Computed values

formula & space group & case & functional & remark & result \\
\hline
methylated amorphous SiO₂ as a model for SiOCH, with 2.8 Si–CH₃ nm⁻² and 1.4 OH nm⁻² & - & AlCl3 adsorbed on a full inhibitor layer of (dimethylamino)trimethylsilane (bound by SiMe3(NMe2) + H* → SiC3H9* + C2H7N; 0.7 per nm²), A = 1.45 nm², P = 10 Pa & transition-state theory on HSE06-D3(BJ)//r²SCAN+rVV10 & not checked against measurements; one patch of a glass that a learned potential made; the slab may have a lower form; with estimated vibrations & log10 θ_eq of the intact molecule at 250 °C, neglecting reactions -2.3 \\
Si(110) surface with each topmost Si atom capped by one hydrogen atom & - & PH3 adsorbed, A = 1.25 nm², P = 10 Pa & transition-state theory on ωB97M-V//r²SCAN+rVV10 & not checked against measurements & log10 θ_eq of the intact molecule at 250 °C, neglecting reactions -8.1 \\
β-silicon nitride & - & defect pair of P at the Si position and a vacancy on the N sublattice (PSi–VN), charge +1, spin 1/2, on the N site with 3 Si at a mean 1.74 Å, about C1 symmetry, nucleus: Si with 4 N at 1.72 to 1.75 Å, 2.91 Å from the atom with the most spin & HSE06 & this charge is never the stable one; the isotropic part lacks core polarization & ²⁹Si a_iso -22.2 MHz; axial spin-dipolar term b of the ²⁹Si A-tensor (A∥ = a_iso + 2b) -1.99 MHz \\
CuAl & C2/m, #12 & copper atoms randomly occupying aluminum lattice sites, 6% of Al sites, equivalent to 3.0 per 100 total lattice sites & PBEsol & - & typical nearest-neighbour Al–Al separation 2.86 Å; typical nearest-neighbor distance from Al to Cu 2.44 Å; typical nearest-neighbour Cu–Cu separation 2.53 Å \\